DFT results

| formula | space group | case | method | remark | result | observed |
|---|---|---|---|---|---|---|
| Sr3Hf3HO8 | I4, tetragonal | distant dopant pair | GGA-PBEsol | doubtful: the moment doesn't fit the electron count, so bands are partly filled on this k-mesh | total magnetic moment per cell 1.137 μB; maximum local spin moment 0.087 μB | - |
| Mn6FeCo5 | Immm, orthorhombic | (001) surface, film 5.9 angstroms in thickness | HSE06 hybrid DFT | doubtful | work function Φ 3.81 eV | - |
| Hf2PdCu2 | P4/mbm, tetragonal | (100) surface, film 10.2 angstroms in thickness | vdW-DF-C09 | doubtful: it includes the strain energy of another functional's geometry | surface formation energy 2.35 J/m^2 | - |
| Ti3AlC | R-3m, rhombohedral | C-site S, site fraction 1/7 | SG4 | - | density of states within about 0.4 eV of the Fermi energy 0.813 states/eV per atom | - |
| KSO4 | P-1, triclinic | neutral O vacancy (site 3 of 4), vs. pure elements, 24 atoms/cell | LAK | doubtful: it includes the strain energy of another functional's geometry | formation enthalpy 2.54 eV | - |
| RbAu3Si | R3, rhombohedral | neutral Au-on-Si antisite, vs. pure elements, 35 atoms/cell | GGA-PBEsol | - | formation enthalpy 1.46 eV | - |
| HfW2C2 | R-3m, rhombohedral | neutral W-on-Hf antisite, 35-atom host supercell | GGA-PBEsol | - | density of states within about 0.4 eV of the Fermi energy 0.432 states/eV per atom | - |
| monoclinic WO3 | P21/c, monoclinic | - | vdW-DF2 | doubtful: it includes the strain energy of another functional's geometry | formation energy -2.47 eV atom⁻¹ | formation enthalpy -840 kJ/mol (yellow, 298 K) |